B1 MgO, Ti_Mg-V_O, charge -1, spin 3/2, about C4v symmetry, nucleus: Mg with 5 O at 2.11 to 2.15 Å, 2.81 Å from the atom with the most spin, mean of 4 alike
functional: DD-PBE0 on HSE06 geometries
e²qQ/h for ²⁵Mg: -3.73 MHz
atomic spin population (Voronoi partitioning): 0.102 electrons